First-principles data

crystal; symmetry; method; result
PbTiI₆; R3; vdW-DF2; "elastic constant C33 28.43 GPa; elastic constant C44 8.86 GPa; Poisson's ratio (Hill average) 0.301"
TaMoS₂Te₂; P3m1; rVV10; "elastic constant C33 59.32 GPa; elastic constant C44 11.42 GPa"
KBaI₃; P4/mbm; PW91; "elastic constant C33 37.05 GPa; elastic constant C44 2.32 GPa; Poisson's ratio (Hill average) 0.379"
InY6Li; P-6m2; DFT-PBE; "elastic constant C33 67.11 GPa; elastic constant C44 21.40 GPa"